Calculations on Sr substituting for K in K2LiAlH6 (Fm-3m) (1 in 8) with DFT-r2SCAN yield a lattice constant a of 7.810 Å, a mean distance from the doped site to its 12 nearest neighbours of 2.649 Å and a change in volume per atom of 1.835 %. With TASK, we obtain for Sc$_5$Pd$_2$Au (I4/mcm, tetragonal) a density of states within about 0.4 eV of the Fermi level of 0.882 states/eV per atom. Calculations on a substitutional Cu impurity at the Mn site (Cu$_{Mn}$) in MnRh$_2$S$_4$ (I4$_1$/amd, tetragonal) (substitution level 1/4) with DFT-r2SCAN yield a lattice constant a of 7.040 Å, a lattice constant c of 9.962 Å, a mean distance from the doped site to its 4 nearest neighbours of 2.323 Å and a change in volume per atom of -1.593 %. With DFT-PBEsol, we obtain for MnPd$_5$Bi (P4/mmm, tetragonal) a density of states within about 0.4 eV of the Fermi level of 0.494 states/eV per atom, a spin polarisation near the Fermi level of 22.30 % and a largest spin moment on one atom of 3.958 μB. Calculations on Cu3AgO4 (Pmmm) with SevenNet-l3i5 (machine-learned potential) yield a volume of 12.0 Å³ per atom. Calculations on Ca$_2$SnTe$_3$ (Immm, orthorhombic) with DFT-r2SCAN yield a formation energy of -1.35 eV per atom. Calculations on a neutral Rh-on-Ni antisite in TaRhNi4 (F-43m) (24-atom cell, from the pure elements) with DFT (LDA) yield a formation energy of 0.58 eV. Calculations on a neutral Au-on-Sb antisite (Au$_{Sb}$) in Ba$_2$AuSb (Fm$\bar{3}$m, cubic) (cell size N$_{atoms}$ = 32) with GAM yield a largest spin moment on one atom of 0.024 μB.